DFT results

Q: What does rev-vdW-DF2 on r²SCAN+rVV10 geometries give for one Pb atom on a substrate-free 1T-HfS2 single layer with an isolated S vacancy in the upper atomic plane of S (remark: not checked against measurements)?
A: The penetration barrier from above, relative to the landing site is 4.44 eV and the out-of-plane diffusion barrier across the sheet from the bottom side, from the landing site is 3.22 eV.

Q: What does RPBE-D3(0) on r²SCAN+rVV10 geometries give for a lone P atom on free-standing monolayer h-BN with one B vacancy whose 3 bordering atoms are exchanged for O (remark: r2SCAN+rVV10 missed the one such barrier measured; bonds of the sheet break open; the atom probably desorbs more easily than it passes; assumes that the spin changes freely; partly strain, at r2SCAN+rVV10's lattice constant)?
A: The permeation barrier across the sheet relative to the landing site is 2.09 eV.